First-principles data

r2SCAN meta-GGA predicts that an O atom (bonded to 2 In and 2 Zn; 3.46 Å from the defect) at interstitial H (charge -1; as a hydroxyl; nearest metals Ga at 2.4 Å, Zn at 2.5 Å, In at 3.1 Å, Ga at 3.4 Å and Zn at 3.6 Å) in amorphous InGaZnO4 of low density (5.53 g/cm³) (remark: such values missed their lab check; a learned potential made the glass; metals trap two of the electrons, and in HSE06 such forms are almost never as stable as charge +1; includes a lasting rearrangement of the glass) has a ¹⁷O quadrupole coupling C_Q (eQV_zz/h) of 2.27 MHz and an electric field gradient asymmetry parameter of 0.51.